Calculated properties

We ran r2SCAN molecular dynamics on the silicon recoil atom in SiGe in F-43m (bonded to 4 Ge, 144-atom cell at 0 K, kicked along [-1 1 0.2], 43° from pointing at a bonded neighbour, on a line that passes 0.5 Å from the Si atom 3.9 Å ahead, one trajectory after a recoil of 11.9 eV) and found that its final number of germanium vacancies (V_Ge) is 0.00, its final number of silicon vacancies (V_Si) is 1, its number of displaced atoms remaining (interstitial, off-site or antisite) is 1, its like-atom replacement count is 0.00 and its final distance of the primary recoil atom from its original lattice site is 4.7 angstrom.

We ran ωB97M-V//PBE0-D3(BJ) on the gas-phase reaction GeMe4 + NH3 → GeMe3(NH2) + CH4 (remark: not checked against measurements; the barrier from the reactants' complex may be much higher) and found that its one-step activation enthalpy at 298 K relative to the separated reactants is 228.7 kJ mol⁻¹, its Δ‡G (one step, 298 K, 1 bar, from separated reactants) is 267 kJ mol⁻¹, its Δ‡G (one step, 500 K, 1 bar, from separated reactants) is 295 kJ mol⁻¹ and its Δ‡G (one step, 700 K, 1 bar, from separated reactants) is 322 kJ mol⁻¹.

We ran optB88-vdW//rev-vdW-DF2 on cyclo[CH2CH2CH2CH2CH2] adsorbed on Si-terminated C49-TiSi2(021) (axes a < c < b) (remark: the same calculation in rev-vdW-DF2 missed its lab check on binding energies) and found that its ΔG of adsorption at 200 °C and a pressure of 10 Pa, harmonic adsorbate model is 0.66 eV, its ΔG of adsorption at 300 °C and a pressure of 10 Pa, harmonic adsorbate model is 0.89 eV and its ΔG of adsorption at 400 °C and a pressure of 10 Pa, harmonic adsorbate model is 1.11 eV.

We ran r2SCAN+rVV10//rev-vdW-DF2 on the reaction Mo(CH2CCH2)Cp(CO)2* → MoCp(CO)2* + CH2CCH2* on Mo(321) (remark: the same calculation in rev-vdW-DF2 missed its lab check; the barrier may be too low, as DFT didn't follow the whole path) and found that its transition-state energy relative to the adsorbed reactant is 1.17 eV.

We ran r2SCAN+rVV10 on the removal of one surface atom as LaCl3(g) on hydroxylated h-La₂O₃(0001) (rearranged, surface OH) after OH → Cl substitution at 5.0 nm⁻² (1.20 nm² cell) (remark: not checked against measurements; a rebuilt layer, which a real surface needn't reach; an upper bound) and found that its removal energy at the easiest site found, with any ligands taken from the surface is 7.23 eV.

We ran LAK on r2SCAN geometries on a Ga atom (bonded to 4 O; 3.81 Å from the defect) at an O vacancy (charge 0; the missing O was bonded to 1 In, 1 Ga and 2 Zn; nearest metals Ga at 1.6 Å, Zn at 1.7 Å, In at 2.4 Å, Zn at 2.6 Å and Zn at 3.3 Å) in amorphous multicomponent oxide with In, Ga and Zn cations in a mole ratio of 1:1:4 (remark: such values missed their lab check; a learned potential made the glass) and found that its quadrupole interaction constant C_Q of the ⁷¹Ga nucleus is 9.7 MHz.

We ran r2SCAN on a Ga atom (bonded to 4 O and 1 H; to 4 O without the defect; 1.70 Å from the defect) at interstitial H (charge -1; as H on metal; nearest metals Zn at 1.7 Å, Ga at 1.7 Å, Zn at 2.8 Å, Zn at 2.9 Å and Ga at 3.1 Å) in amorphous multicomponent oxide with In, Ga and Zn cations in a mole ratio of 5:1:3 (remark: not checked against measurements; a learned potential made the glass; usually not the lowest form at this charge; includes a lasting rearrangement of the glass; without the cell's charged background, about 0.2 eV higher per unit of positive charge; with the core hole its sign may differ) and found that its initial-state Ga 1s core-level binding energy shift relative to the Ga average in the defect-free film is -0.27 eV and its initial-state Ga 1s core-level binding energy shift relative to the same atom in the defect-free structure is -0.13 eV.

We ran r2SCAN on an O vacancy with added 2 F near the interface of Si4O5N2 on Si(001) (0.3 Å into the amorphous Si4O5N2 from interface 1) (remark: one site in one model; shallow levels aren't counted) and found that its Fermi-level-independent charge state within the band gap of Si is 0.00 e.

When Ca₅Hg₃ in I4/mcm (r2SCAN structure) is calculated with HSE06, the mean Fermi velocity vF is 4.93 ×10⁵ m/s.

When the reaction [C5H9O2]* + Mo(CO)6 → [C5H9O2]Mo(CO)5* + CO at a full inhibitor layer of pivalic acid (bound by tBuCOOH + OH* → C5H9O2* + H2O; 2.8 per nm²) on amorphous SiO2 with 4.1 OH per nm² (1.45 nm² cell, gas at 10 Pa) is calculated with transition-state theory on r2SCAN+rVV10 (remark: not checked against measurements; one patch of a glass that a learned potential made; the slab has a lower form; with estimated vibrations), the Arrhenius Ea of the reaction from the adsorbed state at 250 °C is 1.45 eV, the log10 of the forward prefactor in s⁻¹ at 250 °C, with the adsorbed state as the initial state is 12.7, the log10 of the surface reaction rate constant relative to the adsorbed state, k in s⁻¹, T = 250 °C is -1.3, the log10 of the reverse rate constant in s⁻¹ at 250 °C is 9.0 and the decadic logarithm of the reaction probability per incident molecule at 250 °C is -13.5.

When the aqueous cleavage of the Si-Br bond of Si(SiH3)3-Br (a cluster model of silicon after a halogen's etch) by HF (no further explicit waters, etchant at 1 mol/L, direct path with no adduct) is calculated with LC-ωPBE-D3(BJ)/SMD//B3LYP-D4 (remark: this method missed its lab check; the change with temperature is unreliable), the log10 of the per-bond transition state theory rate in s⁻¹ at 80 °C in 1 M etchant is -12.4.

We ran optB88-vdW//rev-vdW-DF2 on the reaction Ru(dmpd)2(g) + 28 O3(g) → Ru(s) + 14 CO2(g) + 11 H2(g) + 28 O2(g) (dmpd: 2,4-dimethylpentadienyl) (remark: this method missed its lab check, putting depositions too far uphill) and found that its reaction energy (electronic) is -92.71 eV, its Gibbs reaction energy at 200 °C, all gases at 1 bar each is -109.73 eV, its Gibbs reaction energy at 300 °C, all gases at 1 bar each is -112.96 eV and its Gibbs reaction energy at 400 °C, all gases at 1 bar each is -116.17 eV.

We ran ωB97X-D3(BJ) on gaseous V(NH2)2⁺ (triplet, cation of: diamidovanadium) and found that its vanadium–nitrogen distance (centre to ligand) is 1.797 angstrom and its angle between two V–N bonds is 108 degrees.

We ran DD-PBE0 on HSE06 geometries on C replacing Al in alpha-Al₂O₃ in R-3c (charge +3, spin 1, about C1 symmetry, nucleus: O with 4 Al at 1.87 to 2.06 Å, 2.44 Å from the atom with the most spin) and found that its isotropic part of the ¹⁷O hyperfine tensor is -12.2 MHz, its axial component of the ¹⁷O hyperfine tensor, (A∥ − A_iso)/2 is -12.3 MHz and its net unpaired spin inside the atomic Voronoi polyhedron is 0.138 electrons.

When an O atom (bonded to 2 In, 1 Ga and 1 Zn at 1.95 to 2.21 Å) in amorphous multicomponent oxide with In, Ga and Zn cations in a mole ratio of 5:1:6 (defect-free, quenched sample 4) is calculated with r2SCAN (remark: such values missed their lab check; a learned potential made the glass), the C_Q (e²qQ/h) of ¹⁷O is 0.87 MHz and the electric-field-gradient (EFG) asymmetry η is 0.40.

We ran r2SCAN+rVV10 on a free-standing (112)-oriented anatase TiO₂ film (I41/amd, 6 cation layers thick) (with 1 HCl taken up on each face per 29 Å² cell) (remark: not checked against measurements; sensitive to the arrangement of H; the k-mesh can miss a band edge) and found that its VBM depth below the mean vacuum level of the two faces is 8.55 eV, its E_vac − E_CBM averaged over both faces is 5.93 eV and its calculated energy gap (counting any surface states) is 2.63 eV.